Q: What does r²SCAN+rVV10 give for monoclinic BiF8Pd2 (C2/m)?
A: The calculated band-gap energy (incl. SOC) is 0.00 eV.

Q: What does DFT-HSE06 give for BiMg30NiO32 (Pmmm)?
A: The calculated band-gap energy (incl. SOC) is 1.60 eV.